Simulation summary

gaseous Ag(CNMe), name: (methyl isocyanide)silver
functional: binary-encounter-Bethe (BEB) theory on Hartree-Fock orbitals with an ωB97M-V threshold
remark: not checked against measurements; Hartree-Fock's electronic state may differ from DFT's
rate coefficient for ionization by electron impact (Maxwell–Boltzmann distribution, k_BT_e = 2 eV): 2.7e-15 m³/s
rate coefficient for ionization by electron impact (Maxwell–Boltzmann distribution, k_BT_e = 3 eV): 9.2e-15 m³/s
rate coefficient for ionization by electron impact (Maxwell–Boltzmann distribution, k_BT_e = 5 eV): 3e-14 m³/s
rate coefficient for ionization by electron impact (Maxwell–Boltzmann distribution, k_BT_e = 10 eV): 1e-13 m³/s

gaseous Ta(tBu)F4, name: (tert-butyl)tetrafluorotantalum
functional: binary-encounter-Bethe (BEB) theory on Hartree-Fock orbitals with an ωB97M-V threshold
remark: not checked against measurements; Hartree-Fock's electronic state may differ from DFT's
rate coefficient for ionization by electron impact (Maxwell–Boltzmann distribution, k_BT_e = 2 eV): 1.4e-16 m³/s
rate coefficient for ionization by electron impact (Maxwell–Boltzmann distribution, k_BT_e = 3 eV): 1.4e-15 m³/s
rate coefficient for ionization by electron impact (Maxwell–Boltzmann distribution, k_BT_e = 5 eV): 1.2e-14 m³/s
rate coefficient for ionization by electron impact (Maxwell–Boltzmann distribution, k_BT_e = 10 eV): 8.2e-14 m³/s

gaseous Rh(C2H4), name: (ethylene)rhodium
functional: binary-encounter-Bethe (BEB) theory on Hartree-Fock orbitals with an ωB97M-V threshold
remark: not checked against measurements; Hartree-Fock's electronic state may differ from DFT's
rate coefficient for ionization by electron impact (Maxwell–Boltzmann distribution, k_BT_e = 2 eV): 8.2e-16 m³/s
rate coefficient for ionization by electron impact (Maxwell–Boltzmann distribution, k_BT_e = 3 eV): 4.8e-15 m³/s
rate coefficient for ionization by electron impact (Maxwell–Boltzmann distribution, k_BT_e = 5 eV): 2.4e-14 m³/s
rate coefficient for ionization by electron impact (Maxwell–Boltzmann distribution, k_BT_e = 10 eV): 1e-13 m³/s

gaseous GaMe2(dmp), name: (3-dimethylaminopropyl)dimethylgallium
functional: binary-encounter-Bethe (BEB) theory on Hartree-Fock orbitals with an ωB97M-V threshold
remark: not checked against measurements
rate coefficient for ionization by electron impact (Maxwell–Boltzmann distribution, k_BT_e = 2 eV): 6.3e-16 m³/s
rate coefficient for ionization by electron impact (Maxwell–Boltzmann distribution, k_BT_e = 3 eV): 4.7e-15 m³/s
rate coefficient for ionization by electron impact (Maxwell–Boltzmann distribution, k_BT_e = 5 eV): 3e-14 m³/s
rate coefficient for ionization by electron impact (Maxwell–Boltzmann distribution, k_BT_e = 10 eV): 1.6e-13 m³/s

gaseous SiHFCl, name: chlorofluorosilyl radical
functional: binary-encounter-Bethe (BEB) theory on Hartree-Fock orbitals with an ωB97M-V threshold
remark: not checked against measurements
rate coefficient for ionization by electron impact (Maxwell–Boltzmann distribution, k_BT_e = 2 eV): 1.7e-16 m³/s
rate coefficient for ionization by electron impact (Maxwell–Boltzmann distribution, k_BT_e = 3 eV): 1.3e-15 m³/s
rate coefficient for ionization by electron impact (Maxwell–Boltzmann distribution, k_BT_e = 5 eV): 8.6e-15 m³/s
rate coefficient for ionization by electron impact (Maxwell–Boltzmann distribution, k_BT_e = 10 eV): 4.6e-14 m³/s

gaseous HfF3(NH2), name: amidotrifluorohafnium
functional: binary-encounter-Bethe (BEB) theory on Hartree-Fock orbitals with an ωB97M-V threshold
remark: not checked against measurements; Hartree-Fock's electronic state may differ from DFT's
rate coefficient for ionization by electron impact (Maxwell–Boltzmann distribution, k_BT_e = 2 eV): 7.7e-17 m³/s
rate coefficient for ionization by electron impact (Maxwell–Boltzmann distribution, k_BT_e = 3 eV): 7.3e-16 m³/s
rate coefficient for ionization by electron impact (Maxwell–Boltzmann distribution, k_BT_e = 5 eV): 6e-15 m³/s
rate coefficient for ionization by electron impact (Maxwell–Boltzmann distribution, k_BT_e = 10 eV): 4e-14 m³/s

gaseous HfMe2, name: dimethylhafnium
functional: binary-encounter-Bethe (BEB) theory on Hartree-Fock orbitals with an ωB97M-V threshold
remark: not checked against measurements; Hartree-Fock's electronic state may differ from DFT's; the spin-orbit correction may lower a closed shell slightly too much
rate coefficient for ionization by electron impact (Maxwell–Boltzmann distribution, k_BT_e = 2 eV): 1.8e-15 m³/s
rate coefficient for ionization by electron impact (Maxwell–Boltzmann distribution, k_BT_e = 3 eV): 7.9e-15 m³/s
rate coefficient for ionization by electron impact (Maxwell–Boltzmann distribution, k_BT_e = 5 eV): 3.2e-14 m³/s
rate coefficient for ionization by electron impact (Maxwell–Boltzmann distribution, k_BT_e = 10 eV): 1.2e-13 m³/s

gaseous TiHCl2, name: dichlorohydridotitanium
functional: binary-encounter-Bethe (BEB) theory on Hartree-Fock orbitals with an ωB97M-V threshold
remark: not checked against measurements; Hartree-Fock's electronic state may differ from DFT's
rate coefficient for ionization by electron impact (Maxwell–Boltzmann distribution, k_BT_e = 2 eV): 2e-16 m³/s
rate coefficient for ionization by electron impact (Maxwell–Boltzmann distribution, k_BT_e = 3 eV): 1.8e-15 m³/s
rate coefficient for ionization by electron impact (Maxwell–Boltzmann distribution, k_BT_e = 5 eV): 1.3e-14 m³/s
rate coefficient for ionization by electron impact (Maxwell–Boltzmann distribution, k_BT_e = 10 eV): 6.9e-14 m³/s